Q: What does r2SCAN+rVV10 give for B4-type AlN with 8.33% of its cation sites occupied by La, columnar dopant ordering along the c axis (stress-free, Al44La4N48 cell)?
A: The effective coordination number of Al is 4.0, the mean bond length of Al is 1.901 Å, the effective coordination number of La is 4.6, the mean bond length of La is 2.375 Å, the effective coordination number of N is 3.7 and the mean bond length of N is 1.903 Å.

Task: estimate the r2SCAN+rVV10 result for polar orthorhombic (Pca21) Hf0.5Zr0.5O2 with Al on 3.12% of the cation sites, Y on 3.12% of the cation sites and compensating vacancies on 1.56% of the O sites (stress-free, one quasi-random Hf15Zr15AlYO63 cell).
Answer: effective coordination number of Al 4.9, mean bond length of Al 1.882 Å, effective coordination number of Hf 6.7, mean bond length of Hf 2.126 Å, effective coordination number of Zr 6.5 and mean bond length of Zr 2.140 Å

Q: What does r2SCAN+rVV10 give for polar orthorhombic (Pca21) HfO2 with Al on 6.25% of the cation sites and compensating vacancies on 1.56% of the O sites ((111) film at 0% biaxial strain, one quasi-random Hf30Al2O63 cell)?
A: The effective coordination number of Al is 5.0, the mean bond length of Al is 1.901 Å, the effective coordination number of Hf is 6.6, the mean bond length of Hf is 2.122 Å, the effective coordination number of O is 3.3 and the mean bond length of O is 2.106 Å.

Q: What does r2SCAN+rVV10 give for layered hexagonal (held flat) AlN with B on 4.17% of the cation sites (clamped to the wurtzite phase's (0001) plane at +3% biaxial strain, one quasi-random Al46B2N48 cell)?
A: The effective coordination number of Al is 4.1, the mean bond length of Al is 1.890 Å, the effective coordination number of B is 3.0, the mean bond length of B is 1.547 Å, the effective coordination number of N is 3.8 and the mean bond length of N is 1.853 Å.

Q: What does r2SCAN+rVV10 give for gadolinium-doped Al₀.₆₇Sc₀.₃₃N, rocksalt phase, doping level 4.17% of cation sites (stress-free, one quasi-random Al30Sc16Gd2N48 cell)?
A: The effective coordination number of Al is 5.8, the mean bond length of Al is 2.083 Å, the effective coordination number of Sc is 5.9, the mean bond length of Sc is 2.174 Å, the effective coordination number of Gd is 5.9 and the mean bond length of Gd is 2.263 Å.

Q: What does r2SCAN+rVV10 give for wurtzite AlN with Zn on 16.7% of the cation sites and Hf on 16.7% of the cation sites ((0001) film at -1% biaxial strain, one quasi-random Al32Zn8Hf8N48 cell)?
A: The effective coordination number of Al is 3.9, the mean bond length of Al is 1.890 Å, the effective coordination number of Zn is 3.9, the mean bond length of Zn is 2.026 Å, the effective coordination number of Hf is 4.0 and the mean bond length of Hf is 2.035 Å.

Task: estimate the r2SCAN+rVV10 result for lutetium-doped Al₀.₈₃Sc₀.₁₇N, rocksalt phase, doping level 8.33% of cation sites (stress-free, one quasi-random Al36Sc8Lu4N48 cell).
Answer: effective coordination number of Al 5.8, mean bond length of Al 2.063 Å, effective coordination number of Sc 5.9, mean bond length of Sc 2.158 Å, effective coordination number of Lu 5.9 and mean bond length of Lu 2.213 Å

Q: What does r2SCAN+rVV10 give for layered hexagonal (held flat) Al0.75Sc0.25N with Y on 8.33% of the cation sites (clamped to the wurtzite phase's (0001) plane at +1% biaxial strain, one quasi-random Al32Sc12Y4N48 cell)?
A: The effective coordination number of Al is 3.7, the mean bond length of Al is 1.886 Å, the effective coordination number of Y is 4.6, the mean bond length of Y is 2.174 Å, the effective coordination number of Sc is 4.4 and the mean bond length of Sc is 2.063 Å.

Task: estimate the r2SCAN+rVV10 result for h-BN-like Al₀.₇₅Sc₀.₂₅N with 16.7% La substitution on the cation sublattice, layers constrained to be planar (clamped to the wurtzite phase's (0001) plane at +1% biaxial strain, one quasi-random Al28Sc12La8N48 cell).
Answer: effective coordination number of Al 3.5, mean bond length of Al 1.887 Å, effective coordination number of La 4.0, mean bond length of La 2.323 Å, effective coordination number of Sc 4.1 and mean bond length of Sc 2.077 Å

Task: estimate the r2SCAN+rVV10 result for layered hexagonal (held flat) AlN with Lu on 16.7% of the cation sites (clamped to the wurtzite phase's (0001) plane at -2% biaxial strain, one quasi-random Al40Lu8N48 cell).
Answer: effective coordination number of Al 3.2, mean bond length of Al 1.789 Å, effective coordination number of Lu 4.2, mean bond length of Lu 2.090 Å, effective coordination number of N 3.0 and mean bond length of N 1.806 Å

Task: estimate the r2SCAN+rVV10 result for P21/c ZrO₂ with 6.25% of the cations replaced by Al, charge-balanced by O vacancies at 1.56% site concentration (stress-free, one quasi-random Zr30Al2O63 cell).
Answer: effective coordination number of Al 5.2, mean bond length of Al 1.921 Å, effective coordination number of Zr 6.5, mean bond length of Zr 2.132 Å, effective coordination number of O 3.3 and mean bond length of O 2.119 Å

Q: What does r2SCAN+rVV10 give for w-Al₀.₇₅Sc₀.₂₅N with 6.25% Zr and 2.08% compensating vacancies on the cation sublattice ((0001) film at -2% biaxial strain, one quasi-random Al32Sc12Zr3N48 cell)?
A: The effective coordination number of Al is 4.0, the mean bond length of Al is 1.888 Å, the effective coordination number of Sc is 4.0, the mean bond length of Sc is 2.064 Å, the effective coordination number of Zr is 4.4 and the mean bond length of Zr is 2.091 Å.

Q: What does r2SCAN+rVV10 give for tetragonal P42/nmc Hf₀.₅Zr₀.₅O₂ with Al and Ta substituting 6.25% and 6.25% of the cations, respectively (stress-free, one quasi-random Hf14Zr14Al2Ta2O64 cell) (remark: the tetragonal cell is distorted, and is tetragonal only on average)?
A: The effective coordination number of Al is 4.0, the mean bond length of Al is 1.805 Å, the effective coordination number of Hf is 6.4, the mean bond length of Hf is 2.125 Å, the effective coordination number of Zr is 6.1 and the mean bond length of Zr is 2.121 Å.

Task: estimate the r2SCAN+rVV10 result for tetragonal (P42/nmc) Hf₀.₅Zr₀.₅O₂:Al with Al at a cation-site fraction of 12.5% and compensating V_O at an O-site fraction of 3.12% (clamped to the polar phase's (111) plane at +2% biaxial strain, in its own lowest orientation, one quasi-random Hf14Zr14Al4O62 cell) (remark: the tetragonal cell is distorted, and is tetragonal only on average).
Answer: effective coordination number of Al 4.4, mean bond length of Al 1.839 Å, effective coordination number of Hf 6.3, mean bond length of Hf 2.121 Å, effective coordination number of Zr 6.6 and mean bond length of Zr 2.153 Å

Task: estimate the r2SCAN+rVV10 result for h-BN-like AlN with 33.3% Sc substitution on the cation sublattice, layers constrained to be planar (clamped to the wurtzite phase's (0001) plane at -2% biaxial strain, one quasi-random Al32Sc16N48 cell).
Answer: effective coordination number of Al 3.2, mean bond length of Al 1.806 Å, effective coordination number of Sc 4.1, mean bond length of Sc 2.006 Å, effective coordination number of N 3.2 and mean bond length of N 1.853 Å

Q: What does r2SCAN+rVV10 give for indium-doped Al₀.₆₇Sc₀.₃₃N, rocksalt phase, doping level 4.17% of cation sites (stress-free, one quasi-random Al30Sc16In2N48 cell)?
A: The effective coordination number of Al is 5.8, the mean bond length of Al is 2.076 Å, the effective coordination number of Sc is 5.9, the mean bond length of Sc is 2.168 Å, the effective coordination number of In is 5.9 and the mean bond length of In is 2.197 Å.